Calculated properties

1. PdNi2Ga in P4/mmm, tetragonal, (110) biaxial strain, ε = +1.6%: revTPSS net magnetic moment μ 0.21 μ_B/atom